DFT results

Compound & System & Theory & Remark & Result \\
\hline
amorphous SiO_x (x = 1.75) in a supercell of composition Si$_{40}$O$_{70}$ & reaction Si-O + NH3 → Si-NH2 + H-O of one molecule with one Si-O bond, single representative bond, d(Si–O) = 1.63 Å, ∠Si–O–Si = 144°, attacked Si bonded to 3 O + 1 Si, leaving O to 2 Si & PBE0-D3(BJ) on r2SCAN+rVV10 geometries & the glass is a bond-switching model & calculated zone-center band gap of the bare supercell before adding the molecule 6.75 eV; calculated Γ-point band gap of the supercell in the pre-reaction complex 6.74 eV; calculated transition-state band gap at Γ 6.69 eV; calculated zone-centre energy gap of the cell at the product geometry 6.81 eV \\
amorphous La$_2$Si$_2$O$_7$ network & reaction Si-O + H2O → Si-OH + H-O of one molecule with one Si-O bond, local environment of one typical 1.64 Å bond: 4 O around the attacked Si, 1 Si and 2 La around the leaving O, whose remaining bonds make 95° and 118° with that bond & PBE0-D3(BJ) on r2SCAN+rVV10 geometries & a learned potential made the glass; the highest of 3 saddles; a higher saddle may lie on the way & calculated transition-state band gap at Γ 6.91 eV \\